Calculated properties

Within PBEsol, Se substituting for P (site 2 of 3) in CuSi2P3 (Cc) (1 in 18) is found to have an energy of substitution of 0.83 eV.
The (100) face of Pb2SnSSe2 (Imm2) (6.3 Å thick layer) was studied in SCAN (remark: doubtful: it includes the strain energy of another functional's geometry), where its surface energy γ equals 0.54 J/m².
Within r2SCAN, Cl_O (site 3 of 3) in CuInO3 (R3m) (substitution level 1/21) is found to have an a-axis length of 3.420 Å, a unit-cell edge length c of 17.24 Å, an average nearest-neighbor distance at the doped site of 2.106 Å and a ΔV_atom/V_atom of 3.403 %.
Within LDA (VWN)+U, MnPtSe2S2 (P2/m) (remark: not the ground state) is found to have a net magnetization of 0.51 μB/atom.
Within PBEsol+DMFT, Mn2Pd5Sb (Pbam) is found to have a highest long-lived on-site d-electron moment in the paramagnetic (PM) phase of 4.085 Bohr magnetons and a max. d-shell μ_inst of 4.155 Bohr magnetons.
Within r2SCAN+SOC, Ba3Zn3Ga (P-1) is found to have a DOS near EF (about ±0.4 eV) of 0.789 states/eV per atom.
Within LDA, the (010) face of anticotunnite Mg2Si (10.4 Å thick layer) is found to have a calculated VBM–CBM gap of 0.00 eV. Measurements on bulk Mg2Si (antifluorite, Fm-3m) find a band gap of 0.77 eV (0 K, indirect).
Mn_Ti in PbTi2SnO6 (Amm2) (substitution level 1/8) was studied in HSE06, where its a-axis length equals 3.790 Å, its b-axis lattice constant equals 7.551 Å, its unit-cell edge length c equals 9.413 Å, its average distance from the dopant site to its 5 nearest neighbors equals 1.869 Å and its ΔV_atom/V_atom equals -1.496 %.
Within PET-OMat-S (machine-learned potential), TiVGe (P4/nmm) is found to have a volume per atom of 15.2 Å³ per atom.
Within HISS, In_Al (next to 12 Ti) in Ti8Al3 (C2/m) (substitution level 1/9) is found to have a DOS near EF (about ±0.4 eV) of 0.550 states/eV per atom.
Within PBEsol, neutral La_In in MgLaZn2In (I-4m2) (25-atom host supercell, chemical potentials taken from the elemental phases) is found to have an E_form of 1.76 eV.
Within r2SCAN+D3(BJ), Sr2Zn3Ga4Ge (P-4m2) is found to have a DOS near EF (about ±0.4 eV) of 0.302 states/eV per atom.
Within PBEsol, FeCo3 (R-3m) is found to have an E_form of 0.05 eV atom⁻¹.
Within HSEsol, the (100) face of Ag7Al (I4/mmm) (6.1 Å thick layer) is found to have a calculated VBM–CBM gap of 0.00 eV.
Within PBEsol, Y2RuNi3Si4 (P-4m2) is found to have a DOS near EF (about ±0.4 eV) of 0.403 states/eV per atom.
Within r2SCAN, neutral V_Sr in Sr2MgIr3Sb4 (P-4m2) (supercell of 30 atoms) is found to have a DOS near EF (about ±0.4 eV) of 0.536 states/eV per atom.
AuInSn (F-43m) was studied in PBEsol+D3(BJ) (remark: doubtful: it includes the strain energy of another functional's geometry), where its E_form equals -0.19 eV atom⁻¹.
Zr7TiCo4 (Imma) (two widely spaced dopants) was studied in HSE06, where its DOS near EF (about ±0.4 eV) equals 0.783 states/eV per atom.
Bi_Zn in ZnBF5 (C2/c) (substitution level 1/4) was studied in HSE06, where its energy of substitution equals 2.24 eV.
A (010)-oriented film of Ni5Al (~11 Å slab cut parallel to {110} of the cubic parent structure, with Pt occupying the outermost Ni sites) was studied in HSE06, where its calculated VBM–CBM gap equals 0.00 eV.
Within HSE06, a (10-10)-oriented film of MgAl2B6 (~14 Å slab cut parallel to {11-20} of the hexagonal parent structure, with Sn occupying the outermost Al sites) is found to have a work function Φ of 3.87 eV.
Within PBEsol, the (11-20) surface of TlSbTeO6 (P312) (5.3 Å film) is found to have a calculated VBM–CBM gap of 2.17 eV.
Within HSE06, neutral V_N (site 1 of 3) in PbN3Cl (P2_1/m) (supercell of 40 atoms) is found to have a mean outward relaxation of the nearest neighbours around the defect of -0.787 Å and a largest displacement of a host atom of 0.836 Å.
Within optB88-vdW, the (001) face of Rb2MoO2S2 (C2/c) (12.7 Å thick layer) is found to have an IP of 5.83 eV.
Neutral Te_Sc (next to 6 Sb) in Sc3Sb2Te (P6_3/mmc) (supercell of 48 atoms) was studied in r2SCAN, where its DOS near EF (about ±0.4 eV) equals 0.526 states/eV per atom.
Cr_Sn in 2H-SnS2 (substitution level 1/9) was studied in HISS (remark: doubtful), where its net μ_spin per cell equals 2 Bohr magnetons.
Within LDA, a neutral F interstitial in Cd4Hg2S5Te (C222) (24-atom cell, from the pure elements) (remark: doubtful: it includes the strain energy of another functional's geometry) is found to have an E_form of -2.04 eV.
Within HSE06, Cu2ZnIn2Se2S3 (Cm) (remark: doubtful: it includes the strain energy of another functional's geometry) is found to have a mixing enthalpy with respect to Cm Cu2ZnIn2Se5 and Cm Cu2ZnIn2S5 of 7.525 meV atom⁻¹.
Within MACE-MPA-0 (machine-learned potential), CaNi4Ge6 (I-42m) (remark: without LO-TO splitting) is found to have a highest-frequency Γ mode without LO–TO splitting of 268 cm-1.
The (10-10) face of MnCu4In (P6_3mc) (12.7 Å thick layer) was studied in PBEsol, where its DOS near EF (about ±0.2 eV) equals 0.411 states/eV per atom and its spin polarisation near the Fermi level equals -12.89 %.
Within WC, Ga_Si in PtAl4Si (P4/mmm) (substitution level 1/4) is found to have a DOS near EF (about ±0.4 eV) of 0.291 states/eV per atom.
Within PBEsol, Be2HgZn3S6 (C2) is found to have a harmonic average of the effective mass of holes over crystal directions of 0.459 m0, an isotropic shear modulus μ (Hill approximation) of 37.77 GPa, a polycrystalline Young's modulus (Hill) of 97.96 GPa, an isotropic Poisson ratio (VRH) of 0.297 and an isotropic aggregate VP of 5.319 km s⁻¹.